Simulation summary

amorphous ternary oxide containing gallium and zinc in a mole ratio of 5 to 1, O atom (bonded to 3 Ga; 2.47 Å from the defect) at an O vacancy (charge +2; the missing O was bonded to 3 Ga; nearest metals Ga at 2.3 Å, Ga at 2.3 Å, Ga at 2.9 Å, Ga at 3.0 Å and Zn at 3.3 Å); HSE06 on r2SCAN geometries (remark: such values missed their lab check; a learned potential made the glass; includes a lasting rearrangement of the glass); quadrupole coupling C_Q of ¹⁷O 6.01 MHz
amorphous Ga-Zn oxide (Ga:Zn = 1:2), O atom (bonded to 1 Ga and 2 Zn at 1.82 to 2.00 Å), defect-free, quenched sample 6; r2SCAN with semicore states (remark: such values missed their lab check; a learned potential made the glass); quadrupole coupling C_Q of ¹⁷O 4.64 MHz
amorphous In-Ga-Zn oxide (In:Ga:Zn = 1:3:2), O atom (bonded to 1 In and 2 Ga; 3.26 Å from the defect) at an O vacancy holding one H (charge +1; as H on metal; the missing O was bonded to 3 Ga; nearest metals Ga at 1.8 Å, Ga at 1.8 Å, Ga at 3.3 Å, Ga at 3.4 Å and Ga at 3.4 Å); r2SCAN meta-GGA (remark: such values missed their lab check; a learned potential made the glass); quadrupole coupling C_Q of ¹⁷O 5.51 MHz; field-gradient asymmetry η 0.68
amorphous ternary oxide containing indium and zinc in a mole ratio of 1 to 2, O atom (bonded to 2 In and 1 Zn at 1.91 to 2.10 Å), defect-free, quenched sample 5; LAK on r2SCAN geometries (remark: such values missed their lab check; a learned potential made the glass); quadrupole coupling C_Q of ¹⁷O 4.44 MHz
amorphous In-Ga-Zn oxide (In:Ga:Zn = 3:1:1), O atom (bonded to 2 In and 1 Ga at 1.91 to 2.13 Å), defect-free, quenched sample 5; r2SCAN with semicore states (remark: such values missed their lab check; a learned potential made the glass); quadrupole coupling C_Q of ¹⁷O 5.59 MHz
amorphous ternary oxide containing indium and zinc in a mole ratio of 5 to 1, O atom (bonded to 4 In; 2.67 Å from the defect) at an O vacancy (charge 0; the missing O was bonded to 4 In; nearest metals In at 1.9 Å, In at 1.9 Å, In at 2.3 Å, In at 2.4 Å and In at 3.8 Å); LAK on r2SCAN geometries (remark: such values missed their lab check; a learned potential made the glass; it may ionize in a larger cell); quadrupole coupling C_Q of ¹⁷O -2.02 MHz
amorphous In-Ga-Zn oxide (In:Ga:Zn = 3:1:2), O atom (bonded to 2 In, 1 Ga and 1 Zn; 3.37 Å from the defect) at interstitial H (charge -1; as a hydroxyl; nearest metals Ga at 2.6 Å, In at 2.7 Å, In at 2.7 Å, Zn at 2.8 Å and Zn at 2.8 Å); LAK on r2SCAN geometries (remark: such values missed their lab check; a learned potential made the glass; metals trap two of the electrons, and in HSE06 such forms are almost never as stable as charge +1; includes a lasting rearrangement of the glass); quadrupole coupling C_Q of ¹⁷O 1.97 MHz
amorphous mixed oxide of indium, gallium and zinc in the atomic proportions 3:2:1, O atom (bonded to 4 In; 2.55 Å from the defect) at interstitial H (charge -1; as a hydroxyl; nearest metals Ga at 2.5 Å, In at 2.7 Å, In at 2.9 Å, In at 2.9 Å and In at 3.0 Å); HSE06 on r2SCAN geometries (remark: such values missed their lab check; a learned potential made the glass; it may ionize in a larger cell; metals trap two of the electrons, and in HSE06 such forms are almost never as stable as charge +1; includes a lasting rearrangement of the glass); quadrupole coupling C_Q of ¹⁷O -3.19 MHz